DFT results

ordered Ge0.5Si0.5O2 [#65], biaxial ε_∥ = +2%, (001) plane
functional: rigid-ion Morse (force field)
atomic volume: 9 Å^3/atom